Relaxed structures from a DFT study of these cases:
- an O vacancy with added 2 H near the interface of orthorhombic Hf0.5Zr0.5O2(100) on amorphous SiO2
- an O vacancy near the interface of orthorhombic Hf0.5Zr0.5O2(100) on amorphous SiO2

They can include metastable forms and reference structures, such as a clean host or a free molecule. Learned potentials proposed many of the starting structures, and made any amorphous part.

A periodic cell (H2Hf25O173Si37Zr25, charge -1, net moment 1 μB), relaxed in HSE06:
262
Lattice="11.3069 0 0 0.0483 11.343 0 0 0 25.8547" pbc="T T T"
O 9.704 7.96 0.008
O 11.216 10.231 0.065
O 6.753 1.041 0.17
O 2.894 5.978 0.154
O 4.964 7.633 0.245
O 9.324 1.852 0.254
O 0.367 6.771 0.303
O 7.281 8.838 0.252
O 4.925 4.132 0.394
O 2.469 10.908 0.388
Zr 2.416 1.826 0.97
Zr 9.118 4.107 0.955
Hf 1.107 4.965 0.971
Hf 3.569 9.276 1.069
Zr 11.298 8.57 1.219
Zr 4.654 5.821 1.314
Zr 6.84 10.676 1.302
Hf 5.923 2.772 1.359
Hf 8.232 7.386 1.404
Hf 10.464 0.593 1.453
O 4.244 1.621 1.788
O 10.912 3.7 1.846
O 8.797 10.745 1.754
O 6.597 6.203 1.867
O 1.865 8.454 1.884
O 7.688 3.324 2.421
O 2.016 3.404 2.435
O 5.31 10.092 2.413
O 0.931 1.092 2.474
O 8.889 5.608 2.586
O 9.897 7.93 2.566
O 6.475 1.024 2.744
O 3.187 5.587 2.652
O 4.152 7.92 2.673
O 11.03 10.228 2.705
O 0.697 6.162 2.925
O 7.482 8.706 2.947
O 5.289 4.064 2.982
O 9.791 1.63 3.102
O 3.012 10.757 3.052
Zr 4.592 0.517 3.634
Zr 0.254 2.852 3.632
Zr 2.42 7.336 3.635
Zr 7.06 5.125 3.661
Zr 9.266 9.699 3.744
Hf 7.95 1.815 4.034
Hf 3.431 4.089 4.027
Hf 10.303 6.306 4.03
Hf 5.651 8.604 3.982
Hf 1.256 10.889 4.011
O 3.515 2.006 4.472
O 10.347 4.253 4.517
O 5.839 6.548 4.465
O 1.263 8.807 4.508
O 8.103 11.111 4.526
O 7.302 3.569 5.048
O 5.065 10.36 5.039
O 0.511 1.299 5.056
O 2.761 5.831 5.115
O 9.575 8.105 5.06
O 1.682 3.568 5.216
O 8.479 5.835 5.222
O 6.199 1.304 5.338
O 3.96 8.095 5.279
O 10.729 10.387 5.293
O 4.693 4.282 5.701
O 0.197 6.553 5.705
O 6.975 8.84 5.662
O 2.472 11.112 5.736
O 9.18 2.035 5.752
Zr 2.303 1.827 6.307
Zr 9.107 4.094 6.311
Zr 4.575 6.362 6.3
Zr 0.079 8.649 6.302
Zr 6.851 10.905 6.31
Hf 10.371 0.648 6.65
Hf 8.127 7.447 6.608
Hf 3.641 9.702 6.643
Hf 5.854 2.891 6.674
Hf 1.369 5.159 6.662
O 6.426 6.267 7.105
O 1.924 8.573 7.134
O 4.122 1.771 7.197
O 10.946 4.011 7.16
O 8.685 10.852 7.162
O 9.901 7.981 7.645
O 0.837 1.172 7.657
O 7.625 3.459 7.704
O 3.145 5.697 7.685
O 5.397 10.265 7.662
O 8.771 5.722 7.843
O 1.995 3.429 7.899
O 4.266 8.01 7.884
O 11.042 10.259 7.872
O 6.496 1.198 7.97
O 0.762 6.303 8.331
O 7.52 8.598 8.313
O 9.767 1.775 8.409
O 5.244 3.996 8.405
O 3.05 10.846 8.402
Zr 6.943 5.249 8.919
Zr 2.502 7.463 8.907
Zr 9.215 9.771 8.911
Zr 4.721 0.684 9.002
Zr 0.184 2.922 8.956
Hf 10.225 6.438 9.202
Hf 1.22 10.897 9.241
Hf 7.931 1.938 9.346
Hf 5.706 8.742 9.301
Hf 3.423 4.067 9.356
O 5.717 6.647 9.682
O 1.228 8.826 9.667
O 10.272 4.376 9.779
O 8.195 11.273 9.879
O 3.497 2.01 10.013
O 0.551 1.284 10.232
O 9.62 8.181 10.235
O 2.762 5.86 10.252
O 5.165 10.502 10.253
O 7.306 3.734 10.384
O 8.419 6.008 10.411
O 10.691 10.421 10.416
O 1.566 3.604 10.51
O 6.176 1.489 10.608
O 3.898 8.25 10.558
O 7.035 8.982 10.935
O 4.667 4.344 11.046
O 0.058 6.57 11.005
O 9.146 2.217 11.124
O 2.223 10.927 11.181
Zr 9.043 4.307 11.488
Zr 4.466 6.462 11.455
Zr 0.149 8.681 11.457
Zr 2.116 1.73 11.635
Zr 6.775 11.003 11.657
Hf 10.107 0.498 11.752
Hf 8.256 7.603 11.845
Hf 1.26 5.222 11.907
Hf 5.921 3.084 12.094
O 6.402 6.442 12.157
O 1.831 8.332 12.321
Hf 3.339 9.608 12.348
O 10.869 4.046 12.425
O 8.511 11.138 12.522
O 0.26 1.606 12.809
O 3.02 5.927 12.825
O 3.52 1.027 12.945
O 9.922 8.233 12.897
O 2.15 3.393 13.002
O 8.8 5.86 13.002
O 11.018 10.374 13.005
O 6.149 1.294 13.112
O 5.2 10.434 13.083
O 7.46 3.883 13.187
O 4.642 7.811 13.188
O 7.319 8.345 13.532
Si 11.005 2.918 13.644
O 4.689 3.475 13.624
Si 6.125 7.309 13.568
Si 4.843 0.558 13.76
O 0.819 5.908 13.787
H 9.581 2.597 13.934
Si 10.381 9.306 14.048
Si 7.809 5.207 14.127
Si 3.213 3.554 14.248
O 2.73 9.897 14.246
Si 2.301 6.16 14.325
O 6.51 6.093 14.616
H 0.359 3.648 14.743
O 0.333 8.732 14.868
O 2.934 4.901 15.114
O 2.566 7.457 15.229
Si 1.905 8.938 15.23
O 9.239 9.606 15.16
O 4.806 0.719 15.388
O 2.906 2.401 15.372
O 8.669 4.971 15.482
O 0.36 0.146 16.005
Si 11.13 1.661 16.016
Si 4.11 1.886 16.305
O 9.55 1.622 16.421
O 9.494 7.322 16.447
O 5.094 3.17 16.546
Si 9.219 8.912 16.633
Si 9.408 5.738 16.712
O 1.803 9.485 16.783
O 10.822 4.992 16.984
O 0.587 2.626 17.092
Si 0.545 10.408 17.211
O 7.533 2.994 17.346
O 7.789 9.12 17.42
O 10.45 9.597 17.455
O 3.652 1.443 17.816
Si 8.789 2.104 17.761
Si 6.081 3.528 17.763
Si 11.154 3.758 17.991
O 8.683 5.515 18.13
O 6.153 5.098 18.181
O 0.787 11.319 18.538
O 8.288 0.821 18.59
O 9.84 3.011 18.603
Si 7.089 8.875 18.884
O 5.587 2.676 19.047
Si 7.387 5.77 19.023
O 0.718 4.265 19.239
O 5.473 8.978 19.166
Si 4.239 1.821 19.295
O 7.366 7.347 19.29
O 1.263 6.828 19.651
O 7.755 9.95 19.894
Si 8.485 0.016 19.969
O 0.631 9.322 20.039
Si 0.319 10.886 20.022
O 4.631 0.474 20.076
Si 1.167 5.356 20.321
O 10.07 11.088 20.256
O 3.318 2.636 20.369
O 3.112 8.595 20.398
O 7.499 5.049 20.458
Si 1.567 8.146 20.543
Si 4.708 8.725 20.593
O 2.637 5.048 20.885
O 1.005 0.382 21.168
O 7.977 0.935 21.175
O 5.09 4.346 21.217
Si 3.58 3.872 21.416
O 5.249 7.409 21.365
O 0.206 5.439 21.634
Si 4.669 0.125 21.661
Si 6.592 4.598 21.714
O 5.047 9.9 21.656
O 1.056 7.865 22.056
O 7.214 3.234 22.282
O 3.275 0.391 22.375
Si 7.238 1.636 22.396
O 5.752 1.015 22.461
Si 1.705 0.612 22.589
Si 0.467 6.545 22.808
O 6.515 5.74 22.861
Si 5.49 6.996 22.914
O 3.357 3.63 23.009
O 1.396 2.09 23.169
O 4.108 6.659 23.656
O 10.423 6.704 23.674
O 1.252 10.883 23.703
O 8.062 1.351 23.766
O 1.642 6.181 23.838
O 6.185 8.2 23.765
Si 2.506 2.825 24.142
Si 2.841 6.917 24.666
O 3.312 1.722 24.98
O 2.689 8.445 25.162
Si 7.939 1.871 25.273
Si 10.213 6.42 25.278
Si 5.894 8.662 25.27
Si 1.156 11.07 25.291
O 1.871 3.562 25.494
O 10.698 4.783 25.546
O 7.462 3.375 25.634
O 5.222 10.084 25.65
O 0.603 1.193 25.801
O 8.66 5.879 25.828

A periodic cell (H2Hf25O173Si37Zr25, charge -2), relaxed in HSE06:
262
Lattice="11.3069 0 0 0.0483 11.343 0 0 0 25.8547" pbc="T T T"
O 9.709 7.959 0.005
O 2.897 5.987 0.141
O 11.228 10.23 0.057
O 6.763 1.044 0.158
O 9.332 1.856 0.257
O 0.377 6.775 0.295
O 4.964 7.644 0.255
O 7.284 8.844 0.263
O 4.93 4.14 0.389
O 2.475 10.921 0.39
Zr 2.418 1.829 0.973
Zr 9.126 4.11 0.961
Hf 1.117 4.974 0.986
Hf 3.571 9.296 1.102
Zr 11.304 8.571 1.217
Zr 4.654 5.828 1.313
Zr 6.847 10.688 1.308
Hf 5.924 2.776 1.355
Hf 8.236 7.384 1.406
Hf 10.47 0.591 1.453
O 8.802 10.742 1.747
O 4.249 1.62 1.784
O 10.919 3.699 1.846
O 6.599 6.2 1.863
O 1.868 8.451 1.887
O 7.689 3.321 2.419
O 2.016 3.397 2.436
O 5.322 10.084 2.42
O 0.937 1.085 2.47
O 3.176 5.579 2.636
O 8.89 5.606 2.586
O 9.904 7.925 2.564
O 6.476 1.023 2.734
O 4.153 7.913 2.682
O 11.032 10.224 2.7
O 0.694 6.156 2.921
O 5.288 4.064 2.975
O 7.49 8.691 2.955
O 3.019 10.739 3.035
O 9.792 1.628 3.095
Zr 4.601 0.512 3.64
Zr 0.254 2.846 3.638
Zr 2.423 7.33 3.647
Zr 7.061 5.121 3.666
Zr 9.271 9.69 3.751
Hf 7.951 1.81 4.035
Hf 3.43 4.082 4.025
Hf 10.303 6.3 4.038
Hf 5.658 8.595 3.993
Hf 1.261 10.878 4.01
O 3.511 1.998 4.457
O 10.347 4.245 4.514
O 5.84 6.537 4.462
O 1.265 8.798 4.507
O 8.099 11.102 4.514
O 0.51 1.287 5.045
O 7.298 3.562 5.046
O 5.064 10.35 5.038
O 2.759 5.82 5.106
O 9.574 8.096 5.063
O 1.681 3.559 5.214
O 8.483 5.824 5.226
O 6.192 1.296 5.318
O 3.96 8.082 5.282
O 10.734 10.375 5.287
O 9.177 2.024 5.742
O 4.688 4.271 5.695
O 0.199 6.545 5.704
O 6.974 8.826 5.665
O 2.478 11.1 5.722
Zr 2.296 1.816 6.31
Zr 9.103 4.083 6.323
Zr 4.572 6.349 6.312
Zr 0.073 8.64 6.316
Zr 6.845 10.899 6.316
Hf 8.123 7.435 6.626
Hf 10.365 0.634 6.653
Hf 5.847 2.88 6.676
Hf 1.363 5.145 6.67
Hf 3.633 9.687 6.653
O 6.424 6.248 7.104
O 1.916 8.559 7.136
O 8.685 10.823 7.141
O 4.116 1.756 7.179
O 10.94 3.997 7.157
O 0.835 1.156 7.641
O 7.62 3.444 7.705
O 3.135 5.686 7.671
O 9.902 7.963 7.651
O 5.395 10.241 7.656
O 6.482 1.184 7.938
O 1.987 3.416 7.898
O 8.768 5.707 7.856
O 4.256 7.991 7.886
O 11.038 10.248 7.873
O 0.752 6.282 8.338
O 7.514 8.568 8.319
O 9.759 1.754 8.388
O 5.24 3.979 8.402
O 3.041 10.826 8.393
Zr 6.94 5.23 8.941
Zr 2.494 7.437 8.924
Zr 9.21 9.762 8.926
Zr 4.714 0.668 9.005
Zr 0.186 2.895 8.967
Hf 10.224 6.415 9.23
Hf 7.921 1.914 9.337
Hf 5.698 8.714 9.307
Hf 1.215 10.875 9.258
Hf 3.419 4.034 9.372
O 5.699 6.618 9.677
O 1.206 8.797 9.677
O 10.28 4.353 9.79
O 8.115 11.229 9.808
O 3.496 1.99 9.979
O 0.555 1.264 10.203
O 2.759 5.831 10.237
O 9.61 8.165 10.245
O 5.147 10.476 10.244
O 7.304 3.72 10.399
O 8.425 5.98 10.43
O 10.671 10.425 10.429
O 1.57 3.574 10.521
O 6.163 1.475 10.592
O 3.877 8.221 10.559
O 7.009 8.939 10.939
O 9.13 2.173 11.058
O 4.66 4.314 11.056
O 0.03 6.524 11.051
O 2.231 10.903 11.181
Zr 9.065 4.268 11.517
Zr 4.424 6.426 11.463
Zr 0.124 8.675 11.472
Zr 6.772 10.975 11.636
Zr 2.105 1.719 11.674
Hf 10.138 0.532 11.811
Hf 8.241 7.575 11.858
Hf 1.178 5.123 11.983
Hf 5.942 3.069 12.103
O 6.375 6.422 12.137
O 1.8 8.334 12.341
O 10.858 3.871 12.446
Hf 3.325 9.587 12.362
O 8.512 11.042 12.448
O 0.364 1.57 12.74
O 2.944 5.94 12.819
O 9.903 8.216 12.912
O 3.547 1.027 12.954
O 2.19 3.397 13.032
O 8.792 5.839 13.022
O 11.018 10.352 13.016
O 6.173 1.27 13.099
O 5.198 10.412 13.087
O 7.485 3.853 13.216
O 4.613 7.782 13.188
H 9.51 1.816 13.529
O 7.296 8.299 13.545
O 4.733 3.484 13.635
Si 6.096 7.269 13.557
Si 4.866 0.542 13.758
Si 10.755 2.688 13.755
O 0.782 5.812 13.865
Si 10.355 9.301 14.053
Si 7.806 5.194 14.159
Si 3.256 3.566 14.26
Si 2.271 6.145 14.346
O 2.715 9.884 14.256
H 9.986 3.722 14.524
O 6.45 6.04 14.585
O 0.296 8.735 14.893
O 2.993 4.923 15.118
O 9.204 9.63 15.147
O 2.51 7.454 15.244
Si 1.87 8.947 15.246
O 4.853 0.712 15.389
O 2.978 2.419 15.393
O 8.563 5.118 15.589
Si 11.217 1.797 15.85
O 0.453 0.263 15.969
Si 4.182 1.893 16.309
O 9.646 1.672 16.387
O 9.518 7.413 16.537
O 5.185 3.16 16.557
Si 9.218 9 16.648
Si 9.418 5.823 16.767
O 1.769 9.535 16.784
O 0.659 2.746 16.982
O 10.84 5.083 16.976
Si 0.55 10.536 17.173
O 7.618 3.009 17.379
O 7.78 9.197 17.431
O 10.432 9.753 17.426
Si 8.905 2.126 17.73
O 3.721 1.456 17.824
Si 6.164 3.532 17.779
Si 11.224 3.818 17.927
O 6.218 5.106 18.198
O 8.754 5.574 18.215
O 0.738 0.065 18.533
O 8.407 0.843 18.575
O 9.941 3.045 18.577
Si 7.096 8.931 18.895
O 5.647 2.693 19.067
Si 7.423 5.813 19.053
O 0.792 4.318 19.187
O 5.482 9.033 19.191
Si 4.293 1.845 19.301
O 7.361 7.397 19.287
O 1.317 6.867 19.646
O 7.773 10.003 19.902
Si 8.536 0.055 19.966
O 0.681 9.366 19.988
Si 0.349 10.927 20.007
O 4.666 0.497 20.093
Si 1.207 5.387 20.296
O 10.104 11.092 20.314
O 3.362 2.662 20.368
O 7.519 5.118 20.503
Si 1.584 8.187 20.54
O 3.134 8.634 20.451
Si 4.732 8.763 20.621
O 2.664 5.072 20.892
O 1.056 0.4 21.161
O 8.005 0.995 21.152
O 5.116 4.372 21.239
Si 3.604 3.894 21.423
O 5.278 7.44 21.378
O 0.229 5.47 21.602
Si 4.702 0.158 21.678
Si 6.613 4.635 21.742
O 5.079 9.932 21.688
O 1.019 7.911 22.037
O 7.247 3.273 22.301
O 3.308 0.426 22.394
Si 7.274 1.672 22.39
O 5.789 1.051 22.467
Si 1.733 0.631 22.59
Si 0.467 6.572 22.786
O 6.521 5.766 22.898
Si 5.499 7.025 22.929
O 3.37 3.647 23.014
O 1.411 2.106 23.172
O 4.111 6.692 23.657
O 10.425 6.698 23.666
O 1.274 10.898 23.699
O 8.094 1.369 23.76
O 1.65 6.224 23.813
O 6.191 8.229 23.78
Si 2.519 2.841 24.147
Si 2.84 6.944 24.667
O 3.324 1.736 24.983
O 2.689 8.467 25.172
Si 7.95 1.878 25.271
Si 10.221 6.42 25.274
Si 5.894 8.677 25.287
Si 1.166 11.075 25.287
O 1.879 3.572 25.499
O 7.47 3.38 25.632
O 10.708 4.786 25.551
O 5.224 10.098 25.667
O 0.606 1.196 25.796
O 8.667 5.878 25.827

A periodic cell (H2Hf25O173Si37Zr25, charge -2), relaxed in HSE06:
262
Lattice="11.3069 0 0 0.0483 11.343 0 0 0 25.8547" pbc="T T T"
O 9.709 7.96 0.009
O 11.221 10.231 0.07
O 6.757 1.044 0.176
O 2.897 5.979 0.156
O 9.328 1.856 0.26
O 0.373 6.775 0.302
O 4.965 7.639 0.255
O 7.284 8.843 0.257
O 4.93 4.139 0.395
O 2.472 10.912 0.392
Zr 2.416 1.83 0.978
Zr 9.122 4.112 0.963
Hf 1.111 4.97 0.982
Hf 3.572 9.284 1.086
Zr 11.302 8.571 1.225
Zr 4.657 5.824 1.322
Zr 6.845 10.68 1.313
Hf 5.924 2.777 1.364
Hf 8.236 7.389 1.408
Hf 10.468 0.596 1.461
O 4.247 1.627 1.791
O 10.915 3.702 1.849
O 8.8 10.749 1.755
O 6.601 6.206 1.867
O 1.869 8.456 1.887
O 7.69 3.327 2.424
O 2.017 3.408 2.436
O 5.314 10.093 2.42
O 0.936 1.094 2.477
O 8.892 5.613 2.587
O 9.899 7.934 2.569
O 6.475 1.028 2.747
O 3.186 5.59 2.653
O 4.153 7.923 2.683
O 11.032 10.231 2.709
O 0.696 6.166 2.923
O 7.485 8.71 2.947
O 5.291 4.072 2.98
O 3.016 10.758 3.049
O 9.793 1.634 3.103
Zr 4.596 0.522 3.644
Zr 0.256 2.857 3.641
Zr 2.424 7.34 3.649
Zr 7.064 5.131 3.67
Zr 9.271 9.702 3.755
Hf 7.951 1.819 4.042
Hf 3.434 4.095 4.035
Hf 10.306 6.311 4.039
Hf 5.656 8.608 3.994
Hf 1.26 10.891 4.019
O 3.518 2.012 4.468
O 10.348 4.257 4.514
O 5.845 6.552 4.465
O 1.266 8.811 4.509
O 8.103 11.114 4.524
O 5.067 10.365 5.045
O 0.513 1.303 5.055
O 7.302 3.575 5.051
O 2.764 5.836 5.116
O 9.576 8.11 5.064
O 1.685 3.574 5.214
O 8.485 5.838 5.226
O 6.201 1.31 5.336
O 3.966 8.098 5.286
O 10.735 10.39 5.296
O 9.182 2.04 5.748
O 4.694 4.287 5.701
O 0.203 6.56 5.702
O 6.977 8.844 5.664
O 2.48 11.117 5.732
Zr 2.304 1.835 6.315
Zr 9.108 4.098 6.323
Zr 4.581 6.367 6.317
Zr 0.079 8.654 6.317
Zr 6.851 10.914 6.323
Hf 8.126 7.451 6.625
Hf 10.371 0.653 6.66
Hf 5.854 2.898 6.686
Hf 1.372 5.165 6.671
Hf 3.643 9.707 6.657
O 10.95 4.015 7.15
O 6.429 6.268 7.109
O 1.925 8.58 7.134
O 4.123 1.775 7.193
O 8.688 10.851 7.154
O 9.905 7.982 7.649
O 0.843 1.174 7.652
O 7.63 3.463 7.706
O 3.147 5.704 7.682
O 5.402 10.265 7.669
O 1.997 3.437 7.895
O 8.769 5.729 7.852
O 4.268 8.013 7.89
O 11.041 10.267 7.878
O 6.492 1.205 7.962
O 0.762 6.308 8.329
O 7.521 8.598 8.315
O 9.769 1.777 8.398
O 5.249 3.999 8.405
O 3.052 10.849 8.402
Zr 2.503 7.466 8.922
Zr 9.213 9.78 8.927
Zr 4.723 0.693 9.019
Zr 0.187 2.931 8.966
Zr 6.958 5.245 8.952
Hf 10.227 6.437 9.221
Hf 5.71 8.745 9.316
Hf 1.223 10.906 9.252
Hf 7.931 1.944 9.352
Hf 3.426 4.066 9.371
O 5.732 6.652 9.687
O 1.226 8.834 9.668
O 10.277 4.377 9.758
O 8.158 11.262 9.848
O 3.504 2.014 10.007
O 0.55 1.294 10.22
O 2.771 5.867 10.245
O 9.618 8.19 10.242
O 5.157 10.505 10.264
O 7.311 3.734 10.39
O 8.446 5.996 10.441
O 10.688 10.44 10.429
O 1.591 3.604 10.508
O 6.177 1.493 10.608
O 3.9 8.254 10.553
O 7.039 8.981 10.94
O 4.673 4.353 11.045
O 0.066 6.585 11.005
O 9.144 2.201 11.09
O 2.215 10.94 11.184
Zr 9.099 4.276 11.545
Zr 4.456 6.468 11.463
Zr 0.153 8.696 11.467
Zr 2.089 1.756 11.667
Zr 6.787 11.008 11.662
Hf 10.144 0.535 11.779
Hf 1.218 5.205 11.943
Hf 8.264 7.594 11.856
Hf 5.927 3.101 12.101
O 6.398 6.452 12.161
O 1.841 8.359 12.319
O 10.901 4.011 12.36
Hf 3.342 9.639 12.357
O 8.52 11.158 12.506
O 0.278 1.651 12.76
O 3.028 5.929 12.83
O 3.522 1.028 12.948
O 9.927 8.244 12.902
O 2.145 3.41 13.041
O 8.807 5.868 13.037
O 11.023 10.384 13.022
O 6.151 1.31 13.112
O 5.211 10.447 13.095
O 7.443 3.906 13.202
O 4.641 7.83 13.187
O 7.32 8.355 13.532
O 4.691 3.497 13.628
Si 6.123 7.323 13.568
H 9.487 2.612 13.746
Si 4.849 0.574 13.763
Si 10.969 2.854 13.835
O 0.826 5.985 13.78
Si 10.386 9.313 14.061
Si 7.806 5.22 14.153
Si 3.219 3.586 14.267
Si 2.311 6.195 14.324
O 2.729 9.922 14.252
H 11.269 4.077 14.611
O 6.5 6.114 14.624
O 0.338 8.736 14.876
O 2.937 4.937 15.125
O 2.585 7.489 15.233
Si 1.907 8.965 15.243
O 9.238 9.598 15.17
O 4.818 0.731 15.392
O 2.936 2.433 15.393
O 8.632 4.993 15.528
Si 11.136 1.7 15.866
O 0.356 0.158 15.989
Si 4.132 1.9 16.315
O 9.563 1.603 16.419
O 9.505 7.329 16.477
O 5.129 3.17 16.569
Si 9.232 8.918 16.65
Si 9.418 5.741 16.741
O 1.798 9.511 16.794
O 0.589 2.62 17.044
O 10.829 5.007 17.012
Si 0.537 10.454 17.199
O 7.564 2.984 17.388
O 7.796 9.121 17.439
O 10.453 9.617 17.467
O 3.675 1.447 17.825
Si 8.837 2.084 17.755
Si 6.115 3.518 17.79
Si 11.185 3.728 17.962
O 6.172 5.09 18.213
O 8.702 5.527 18.167
O 0.782 11.339 18.546
O 8.32 0.81 18.605
O 9.872 3 18.609
Si 7.099 8.877 18.9
Si 7.403 5.771 19.05
O 5.603 2.672 19.074
O 0.749 4.246 19.223
O 5.48 8.981 19.178
Si 4.252 1.821 19.305
O 7.367 7.35 19.317
O 1.266 6.819 19.647
O 7.76 9.95 19.915
Si 8.504 0.012 19.981
O 0.654 9.324 20.033
Si 0.329 10.886 20.021
O 4.631 0.469 20.087
Si 1.173 5.34 20.305
O 10.081 11.066 20.297
O 3.331 2.634 20.383
O 3.122 8.574 20.409
O 7.512 5.059 20.492
Si 1.572 8.136 20.538
Si 4.716 8.719 20.602
O 2.643 5.049 20.888
O 1.023 0.377 21.171
O 7.989 0.935 21.186
O 5.096 4.353 21.235
Si 3.585 3.875 21.423
O 5.264 7.407 21.377
O 0.214 5.428 21.626
Si 4.673 0.122 21.671
Si 6.597 4.6 21.735
O 5.045 9.895 21.669
O 1.05 7.858 22.049
O 7.214 3.231 22.3
O 3.284 0.391 22.395
Si 7.246 1.632 22.403
O 5.762 1.007 22.469
Si 1.712 0.611 22.594
Si 0.471 6.535 22.8
O 6.517 5.738 22.887
Si 5.495 6.997 22.927
O 3.358 3.635 23.016
O 1.4 2.089 23.175
O 4.11 6.664 23.664
O 10.428 6.694 23.672
O 1.254 10.885 23.709
O 8.068 1.349 23.775
O 1.646 6.184 23.836
O 6.188 8.203 23.776
Si 2.508 2.827 24.148
Si 2.84 6.922 24.672
O 3.316 1.727 24.987
O 2.691 8.449 25.167
Si 7.942 1.874 25.281
Si 10.218 6.421 25.279
Si 5.895 8.667 25.28
Si 1.159 11.072 25.297
O 1.872 3.565 25.5
O 7.466 3.378 25.637
O 10.703 4.786 25.553
O 5.224 10.089 25.659
O 0.605 1.195 25.805
O 8.664 5.881 25.829
